According to DFT (r2SCAN), interstitial H near the interface in model 2 of a-SiO2 on a-InGaZnO4 (host a-SiO2, depth from interface 2: 0.9 Å, bonded neighbors: 1 O at q = +1, 1 Zn at q = -1) (remark: one site in one model; a metastable level in HSE06; the same calculation in HSE06 missed its lab check) has an ε(0/-1) − E_VBM, a-InGaZnO4 of 0.79 eV.
According to TASK, tin substituting for gallium together with added hydrogen near the amorphous Al2O3/amorphous InGaZnO4 interface (0.6 Å into the a-InGaZnO4 from interface 1) (remark: one site in one model; a metastable level in HSE06; the glass itself may hold the carrier; includes a wider rearrangement of the stack; the same calculation in HSE06 missed its lab check) has an ε(+1/0) − E_VBM, a-InGaZnO4 of 0.61 eV.